{"compound": "rutile GeO2", "system": "Ga_i migration, path: the lowest for long-range travel along one line, charge +3", "method": "r2SCAN", "remark": "a rival form or path lies close; not checked against measurements", "migration barrier at a hydrostatic volumetric strain of -1.5% [eV]": 0.369, "migration barrier at a hydrostatic volumetric strain of +1.5% [eV]": 0.390, "migration energy at -2% biaxial strain in the (001) plane [eV]": 0.457, "migration energy at +2% biaxial strain in the (001) plane [eV]": 0.163, "lowest migration barrier over all orientations with uniaxial stress along [100] giving -1% strain [eV]": 0.546, "lowest migration barrier over all orientations with uniaxial stress along [100] giving +1% strain [eV]": 0.500}
{"compound": "an adatom of O on free-standing monolayer phosphorene", "method": "HSE06", "remark": "such sites, shapes and spins missed their lab check", "total spin magnetisation (q = 0) [Bohr magnetons]": 0.0, "O–P bond length to the nearest neighbor (q = 0) [angstrom]": 1.48, "O atom height h relative to the outer atomic plane of the sheet at charge 0 [angstrom]": 1.06, "net atomic charge of O from Bader analysis, charge state 0 [e]": -1.45}
{"compound": "reaction 3 [AlCl3]2(g) + 1/2 [ScBr3]2(g) + 6 H2(g) → Al3Sc(s) + 3 AlBrCl2(g) + 12 HCl(g)", "method": "rev-vdW-DF2", "remark": "this method missed its lab check, putting depositions too far uphill", "electronic reaction energy ΔE_r [eV]": 16.23, "free energy of reaction, ΔG_r, at 200 °C and a partial pressure of 1 bar for each gas [eV]": 12.06, "free energy of reaction, ΔG_r, at 300 °C and a partial pressure of 1 bar for each gas [eV]": 11.22, "free energy of reaction, ΔG_r, at 400 °C and a partial pressure of 1 bar for each gas [eV]": 10.40}
{"compound": "β-ZrF4(100)", "system": "reaction ZrBr2* + 2 F* → Zr vacancy + ZrF2Br2(g) at a top Zr atom (originally bonded to 6 F), 1.54 nm² cell", "method": "ωB97M-V//r2SCAN+rVV10", "remark": "not checked against measurements; a state may be metastable", "desorption energy of the volatile etch product [eV]": 3.32}